Calculated properties

With HSE06, we obtain for the Ta-La pair (Ta_Hf–La_Hf) in monoclinic hafnium(IV) oxide (charge -1, spin 1/2, about C1 symmetry, nucleus: O with 3 Hf at 2.07 to 2.34 Å, 1 Ta at 2.25 Å and 1 O at 2.38 Å, 2.25 Å from the atom with the most spin) a Fermi contact hyperfine coupling a_iso of ¹⁷O of 0.18 MHz, an axial component of the ¹⁷O hyperfine tensor, (A∥ − A_iso)/2 of -3.52 MHz, a net spin within the atom's Voronoi cell of 0.036 electrons and an atomic p spin population ρp (PAW sphere) of 0.006 electrons.